First-principles data

According to LC-ωPBE-D3(BJ)/SMD//B3LYP-D4 with no outer waters, the formation of [Ir(CH<sub>3</sub>N<sub>5</sub>)(OH)(H<sub>2</sub>O)<sub>4</sub>]²⁺ from [Ir(H<sub>2</sub>O)<sub>6</sub>]³⁺ and CH<sub>2</sub>N<sub>5</sub>⁻ in aqueous solution with release of H<sub>2</sub>O (ligand, in any protonation state: 5-aminotetrazolate) (remark: the same calculation in ωB97M-V/SMD missed its lab check; the method's mean absolute error on like measurements is 10.4 log units) has a log K for binding at 25 °C of 23.6.
According to TASK on r2SCAN geometries, Mg-doped BAs (F-43m, 6.25% of B sites substituted, 2.3×10²¹ cm⁻³) (periodic array of neutral dopants, at the undoped r2SCAN lattice, no spin-orbit coupling) (remark: the same calculation in HSE06 missed its lab check; the mass is rough, as the band is strongly mixed) has a hole effective mass from the plasma frequency of 0.395 m_0 and a plasma energy E<sub>p</sub> without background dielectric screening of 2.82 eV.
At the binary-encounter-Bethe (BEB) theory on G0W0 levels//ωB97X-D3(BJ) level, gaseous SnBrI2 (name: bromodiiodotin) (remark: not checked against measurements) shows an incident electron energy at maximum ionization cross section of 53 eV.
According to r2SCAN+rVV10//rev-vdW-DF2, Al(CH<sub>3</sub>)<sub>2</sub>Cl* → Al(CH<sub>3</sub>)Cl* + CH<sub>3</sub>* over Al<sub>3</sub>Sc(111) terminated by Al and Sc, acac precoverage 2.5 nm⁻² (2.03 nm² cell, acac: acetylacetonate) (remark: the same calculation in rev-vdW-DF2 missed its lab check on clean surfaces' barriers; the barrier may be too high, as the path starts above the reactants' lowest state) has an energy barrier for the surface reaction from the adsorbed initial state of 1.22 eV and a transition-state level on the energy profile, with the gas-phase reactant as zero of -0.03 eV.
According to DFT (r2SCAN), the O atom (of those within 4 Å) whose 1s level changes most at an O vacancy (charge 0) in amorphous ternary oxide containing indium and gallium in a mole ratio of 1 to 5 (remark: such values missed their lab check; a learned potential made the glass; some sites include a lasting rearrangement of the glass) has an average magnitude of C_Q = e²qQ/h for ¹⁷O across 32 sites of 5.06 MHz, a smallest absolute ¹⁷O quadrupole coupling constant C_Q among 32 sites of 2.90 MHz, a maximum magnitude of the ¹⁷O quadrupolar coupling constant C_Q over 32 sites of 6.51 MHz, a spread (1 s.d.) in the absolute value of the nuclear quadrupole coupling constant C_Q of ¹⁷O among 32 sites of 0.92 MHz, a site-averaged ¹⁷O quadrupolar coupling magnitude abs(C_Q) over 4 sites bonded to 2 Ga of 5.12 MHz and a site-averaged ¹⁷O quadrupolar coupling magnitude abs(C_Q) over 15 sites bonded to 3 Ga of 5.41 MHz.
At the hybrid DFT (HSE06) level, La on Zr's site next to Si on Hf's site in HfZrO4 in Pc (an ordered alloy, in its lowest form at each charge) (remark: not checked against measurements) shows a change in charged-state formation energy at E<sub>F</sub> = VBM, q = -1, hydrostatic ΔV/V = -1.5% of 304 meV, a change in charged-state formation energy at E<sub>F</sub> = VBM, q = -1, hydrostatic ΔV/V = +1.5% of -310 meV, an E<sub>form</sub>(ε<sub>biax</sub> = -2%) − E<sub>form</sub>(ε<sub>biax</sub> = 0), (001) plane, q = -1, E<sub>F</sub> = E<sub>V</sub> of 487 meV, an E<sub>form</sub>(ε<sub>biax</sub> = +2%) − E<sub>form</sub>(ε<sub>biax</sub> = 0), (001) plane, q = -1, E<sub>F</sub> = E<sub>V</sub> of -744 meV, a ΔE<sub>f</sub> (q = -1, E<sub>F</sub> = E<sub>VBM</sub>) at -1% strain under uniaxial stress along [100] of 92 meV and a ΔE<sub>f</sub> (q = -1, E<sub>F</sub> = E<sub>VBM</sub>) at +1% strain under uniaxial stress along [100] of -121 meV.
At the r2SCAN with HSE06 band edges level, Ag<sub>i</sub> in YAG (YAG) in Ia-3d (with the pure elements as reservoirs) (remark: a lower state may be missing; not checked against measurements) shows a defect formation energy at mid-gap of 5.74 eV and a favoured charge state with the Fermi energy at the middle of the band gap of 1 e.
According to DFT (r2SCAN), an O atom (bonded to 2 In, 1 Ga and 1 Zn; 3.57 Å from the defect) at interstitial H (charge -1; as H on metal; nearest metals Ga at 1.7 Å, Zn at 2.2 Å, In at 2.2 Å, Zn at 2.8 Å and In at 3.1 Å) in amorphous In-Ga-Zn oxide (In:Ga:Zn = 1:1:2) (remark: such values missed their lab check; a learned potential made the glass; usually not the lowest form at this charge) has a ¹⁷O quadrupole coupling C_Q (eQV_zz/h) of 3.44 MHz and a quadrupolar asymmetry of 0.35.
At the HSE06 on r2SCAN+rVV10 geometries level, polar orthorhombic (Pca21) HfO2 with Mg on 3.12% of the cation sites and Ta on 6.25% of the cation sites (stress-free, one quasi-random Hf29Ta2MgO64 cell, lowest unconstrained path found for polarization reversal in 32 formula units) (remark: not checked against measurements) shows a polarisation switching barrier of 65.6 meV per formula unit.
According to RPBE on rescaled r2SCAN geometries, a suspended (110)-oriented film, 1.12 nm in thickness, of tungsten in Im-3m (5 atomic layers, with 7 H atoms/nm² adsorbed in an ordered layer on the top face, 300 K, current along [1-1-1]) (remark: not checked against measurements) has a ballistic electrical conductance per unit width with a rigid -0.2 eV shift of the Fermi level of 13.1 G₀/nm, a ballistic electrical conductance per unit width with a rigid -0.1 eV shift of the Fermi level of 14.3 G₀/nm, a ballistic electrical conductance per unit width with a rigid +0.1 eV shift of the Fermi level of 15.8 G₀/nm and a ballistic electrical conductance per unit width with a rigid +0.2 eV shift of the Fermi level of 16.4 G₀/nm.
According to r2SCAN+rVV10, the band of the O-H stretch of OH bonded to two Al (the lower in wavenumber of 2 such; one mode per cell) at the reacting site before the step O-H* + RuCp2 → O-Ru(C5H5)* + CpH on hydroxylated α-Al<sub>2</sub>O<sub>3</sub>(0001) (15.3 bridging OH/nm²) (1.4 nm² cell) (remark: not checked against measurements) has an IR intensity per cell from the dynamic dipole normal to the surface of 7.3 km/mol.
According to TASK, interstitial O near the interface of amorphous HfO2 on amorphous InGa3Zn2O8 (6.3 Å into the amorphous InGa3Zn2O8 from interface 1, bonded to 1 Ga + 1 O at charge +1, bonded to 1 Ga + 1 In + 2 Zn at charge -2) (remark: one site in one model; the glass itself may hold the carrier; the same calculation in HSE06 missed its lab check) has an E(+1/0) − E<sub>V</sub>, with E<sub>V</sub> of amorphous InGa<sub>3</sub>Zn<sub>2</sub>O<sub>8</sub> of 0.32 eV.
At the BEEF-vdW + harmonic transition-state theory on rescaled rev-vdW-DF2 geometries and vibrations level, inward migration of N at the IrSi(011) surface with Si termination (axes b < a < c, the most weakly bound atom of an adsorbed layer of 5.1 N atoms/nm² (4 per cell), with the others left on the surface, from its most stable site up to 2.15 Å deep to that 2.15 to 4.3 Å deep) (remark: not checked against measurements; the layer reconstructs the surface, and other reconstructions may be lower; a whole plane shifted sideways, so it may depend on the slab's size; metastable, as a structure with another adatom moved lies lower) shows a log₁₀[k(200 °C)/s⁻¹] of -4.2, a log₁₀[k(300 °C)/s⁻¹] of -1.2 and a log₁₀[k(400 °C)/s⁻¹] of 1.0.
At the DFT (r2SCAN) level, an O atom (bonded to 3 In and 1 Ga; 2.94 Å from the defect) at an O vacancy (charge +2; the missing O was bonded to 3 In and 1 Ga; nearest metals In at 2.1 Å, Ga at 2.4 Å, In at 2.5 Å, In at 2.7 Å and Ga at 3.3 Å) in amorphous In-Ga oxide (In:Ga = 3:1) (remark: not checked against measurements; a learned potential made the glass; without the cell's charged background, about 0.2 eV higher per unit of positive charge; with the core hole its sign may differ) shows an O 1s binding energy shift in the initial-state approximation, relative to the O mean in the pristine film of 0.37 eV and a change in the atom's initial-state O 1s binding energy on introducing the defect of 0.51 eV.
At the DD-PBE0 on HSE06 geometries level, Be on Si's site next to vanadium (V, which isn't a vacancy) on Si's site in 4H-SiC in P63mc (4H polytype, charge -2, spin 1/2, on the hexagonal site of Si and the quasi-cubic site of Si, about Cs symmetry, nucleus: Si with 4 C at 1.87 to 1.91 Å, 3.21 Å from the atom with the most spin, mean of 2 alike) shows a spin-up minus spin-down electron count in the atom's Voronoi cell of 0.009 electrons.
According to PBEsol on HSE06 geometries, the (Ge<sub>Zr</sub>–N<sub>O</sub>) defect complex in monoclinic zirconia in P2<sub>1</sub>/c (charge 0, spin 1/2, on the O site with 3 Zr at a mean 2.09 Å, about C1 symmetry, nucleus: O with 3 Zr at 2.05 to 2.17 Å, 2.81 Å from the atom with the most spin) (remark: this charge is never the stable one) has a Fermi contact hyperfine coupling a<sub>iso</sub> of ¹⁷O of -9.34 MHz, an anisotropic ¹⁷O hyperfine coupling constant b (A∥ = a + 2b) of -6.89 MHz, a C<sub>Q</sub>(¹⁷O) of 0.66 MHz and a spin-up minus spin-down electron count in the atom's Voronoi cell of 0.043 electrons.
According to a collision-limit estimate on PBE0-D3(BJ), the gas-phase reaction Ir(C5Me5)(C2H4)2 → Ir(C2H4)2 + C5Me5 (remark: not checked against measurements) has a log10 of an upper bound on the high-pressure rate constant in s⁻¹ at 200 °C of -18.4, a log10 of an upper bound on the high-pressure rate constant in s⁻¹ at 300 °C of -11.6 and a log10 of an upper bound on the high-pressure rate constant in s⁻¹ at 400 °C of -6.9.
According to HSE06 on r2SCAN geometries, GaP (F-43m) with Mg on 3.12% of the Ga sites (7.7×10²⁰ cm⁻³) (periodic array of neutral dopants, at the undoped r2SCAN lattice, no spin-orbit coupling) (remark: not checked against measurements) has a number of mobile holes per impurity atom of 1 and a calculated E<sub>g</sub> (undoped host) of 2.262 eV.
At the rev-vdW-DF2 level, the sublimation 1/2 Fe2(ptac)4(OEt)2(s) → FeC18F6H25O5(g) (molecular crystal, space group P-1, 1 formula unit per primitive cell) (remark: this method missed its lab check on differences between like compounds; this functional's sublimation energies depend on the pseudopotentials) shows an energy of sublimation in the static-lattice approximation of 157.1 kJ mol⁻¹ and an approximate solid-to-gas enthalpy change at 298 K (static energy change − 2RT) of 152.2 kJ mol⁻¹.
According to r2SCAN+rVV10 with HSE06 band edges, Y<sub>Mg</sub> in Mg<sub>3</sub>CdTe<sub>4</sub> in P-43m (an ordered alloy) (remark: the carriers may be the host's own; spin-orbit coupling matters here, and is left out; less sure for a partly filled d or f shell; the host's gap may be too narrow; this method missed its lab check) has a (-/+) CTL above the VBM of 2.49 eV and a (-/+) CTL below the CBM of 0.26 eV.
According to r2SCAN + T-matrix and Boltzmann transport, Cr on Zn's site in ZnInGaO4 in R3m (ordered model, charge +2, 2 unpaired electrons, no free-carrier scattering, 1e20 defects/cm³) (remark: this method missed its lab check on dopants that give free carriers; the defect's scattering is probably a little low; leaves out scattering by the defect's spin or reorientation; the real, disordered material conducts heat much less well) has an average phonon-defect relaxation rate 1/τ at 0.5 THz, force-constant change only of 0.016 ns⁻¹ and an average phonon-defect relaxation rate 1/τ at 1.5 THz, force-constant change only of 3.3 ns⁻¹.
According to DFT (r2SCAN), an O-vacancy–2H complex near the interface of an orthorhombic HfO<sub>2</sub>(100) layer on amorphous SiO<sub>2</sub> (0.3 Å into the orthorhombic HfO2 from interface 1) (remark: one site in one model; one charge is only metastable; the passivant doesn't stay bonded at the defect; includes a wider rearrangement of the stack; its depth differs with its charge; the same calculation in HSE06 missed its lab check) has a Fermi energy, from the orthorhombic HfO<sub>2</sub> VBM, at which charge states +3 and +2 are equally stable of -0.02 eV.
At the HSE06-D3(BJ)//r2SCAN+rVV10 level, the reaction Si-H* + Zr(NEtMe)4 → Si-NEtMe* + ZrH(NEtMe)3 (ligand's swap with surface hydrogen) on dimerized silicon (100)-(2×1) with one Si–H bond per dimer atom (1.18 nm² cell) (remark: not checked against measurements; crowded by its periodic images; the saddle covers only part of the step) shows an E<sub>act</sub> (adsorbed reactants → TS) of 0.92 eV, a transition-state energy relative to the separated reactants of -0.11 eV and a reverse barrier from the adsorbed products of 0.65 eV.
According to r2SCAN with HSE06 band edges, Se<sub>N</sub> in silicon carbodiimide nitride in Aea2 (on the 8b site with 1 C neighbours at a mean 1.21 Å, with the pure elements as reservoirs) (remark: not converged with the cell's size; not checked against measurements) has a defect formation energy at mid-gap of 3.07 eV and a favoured charge state with the Fermi energy at the middle of the band gap of 0.00 e.